Crystal, Space group, Method, Formation energy from the elements [eV/atom], expt.
Cu16Cd7CrO32, I-4, r2SCAN+U, -0.87, -
rhombohedral Y6OsO12, R-3, r2SCAN meta-GGA, -3.33, -
hexagonal DyNiZn, P-62m, r2SCAN meta-GGA, -0.46, -
Bi2TeSe2, R3m, r2SCAN+rVV10, -0.39, Bi2TeSe2 (R-3m): formation enthalpy -128 kJ/mol
monoclinic BeGeAsP, Cc, r2SCAN+rVV10, -0.29, -
Ta8Al, R-3, r2SCAN meta-GGA, -0.03, -
rhombohedral LiPbI3, R-3, r2SCAN+rVV10, -0.95, -
Hf4CN2, C2/c, r2SCAN meta-GGA, -1.48, -
triclinic Ba8BiCr7F40, P1, r2SCAN+U, -3.56, -
magnetoplumbite-type LaFe12O19, -, r2SCAN+U, -1.85, -
monoclinic K8LiAg7Bi8Cl40, C2, HSEsol, -1.25, -
Mg3HgO4, Pmn21, r2SCAN meta-GGA, -2.20, -
orthorhombic LaMnN2, Pmmn, r2SCAN meta-GGA, -1.15, -
GdY3Fe4O12, Pm, HSE06 hybrid DFT, -2.75, -
tetragonal BaSrNiWO6, P4/nmm, r2SCAN+U, -2.62, -
monoclinic Zr8O2N3, C2/m, r2SCAN meta-GGA, -1.74, -
monoclinic NiIrSb6, C2/m, r2SCAN+rVV10, -0.23, -
monoclinic PbZrO4, P2/c, r2SCAN meta-GGA, -2.32, -
orthorhombic TmGaS3, Ama2, r2SCAN+rVV10, -1.58, -
tetragonal K2HgSnTe4, I-42m, r2SCAN+rVV10, -0.69, -
Mg2ZnSe2S, Cmc21, r2SCAN+rVV10, -1.29, -
tetragonal HfPd12Sn3, P4/mmm, r2SCAN meta-GGA, -0.60, -
monoclinic ZnIn2TeS3, P2/m, r2SCAN+rVV10, -0.71, -
ZrGa, Fm-3m, r2SCAN meta-GGA, -0.37, -